Crystal & Space group & Case & Method & Remark & Result \\
\hline
nickel indium antimonide (Ni$_2$InSb) & Pmn2$_1$ & - & GGA-PBE & doubtful: it includes the strain energy of another functional's geometry & E$_{form}$ -0.06 eV/atom \\
(111) Cu3Au-type PtCu$_3$ surface & - & 10.8-Å-thick slab & MEAM (force field) & - & surface energy σ 1.38 J/m^2 \\
SrCaF4 & P4/mmm & - & r2SCAN meta-GGA & - & V/N 14.8 A^3/atom \\
SrCaIr2O6 & Amm2 & - & GGA-PBE & - & mean bond length at the Sr site for 8-fold coordination 2.561 angstrom \\
(110) gamma-CuCl surface & - & 3.8-Å-thick slab & r²SCAN+D3(BJ) & - & electron affinity 3.02 eV \\
WMoSi4 & C2/m & (100) surface, 11.8 Å film & GGA-PBEsol & - & workfunction 4.53 eV \\
Ru$_2$CoNiAl$_4$ intermetallic & R-3m & neutral Ni-on-Al antisite ($\mathrm{Ni_{Al}}$) (14-fold site), 32-atom supercell, referenced to the pure elements & GGA-PBEsol & - & defect formation energy 2.07 eV \\
zinc-blende BP & F-43m & Hg substituting for B, 1 in 27 & PBEsol+D3(BJ) & doubtful: it includes the strain energy of another functional's geometry & substitutional energy 5.51 eV \\